Simulation summary

HfTi6Sn4 in R-3m
functional: PET-OMat-S (machine-learned potential)
remark: without LO-TO splitting
highest optical phonon frequency at Γ: 264 cm^-1

Ag1 As1 Ca1 O4 in Cmcm, #63, neutral As on the Ag site (AsAg), supercell size: 28 atoms
functional: r2SCAN+D4
total spin magnetic moment of the cell: 2 μ_B
highest spin moment of any atom: 0.689 μ_B

I10 Ni1 Y6 in P-1, #2, Ti incorporated on the Y sublattice (TiY) (site 1 of 3), 1-in-12 replacement
functional: r2SCAN+rVV10
remark: doubtful: it includes the strain energy of another functional's geometry
ΔE_sub: 1.88 eV

LaPdIn in P31m, neutral La vacancy, 27-atom cell
functional: DFT (PBEsol)
DOS near E_F (about ±0.4 eV): 0.698 states/eV per atom

C1 Ge5 Si6 in Pm, #6, neutral interstitial C (C_i), supercell size: 24 atoms
functional: N12
remark: doubtful: the average over energy may be far from the value at the Fermi level itself, and can even change the other way
DOS near E_F (about ±0.4 eV): 0.098 states/eV per atom

F6 Pd1 Sr1(11-20) in R-3m, #166, 3.6 Å thick film
functional: HSE06 hybrid DFT
calculated lowest direct band-gap energy E_dir: 4.493 eV

Mo3 Se7 Ta1 Te1 in P3m1, #156, neutral Se on the Mo site (SeMo) (site 2 of 3), supercell size: 36 atoms
functional: DFT-LDA
DOS near E_F (about ±0.4 eV): 0.342 states/eV per atom

Au1 Ti1 Zr2 in P4/mmm, #123
functional: EAM (force field)
wavenumber of the lowest-lying optical phonon at the Brillouin zone centre (negative if imaginary): 69.85 cm^-1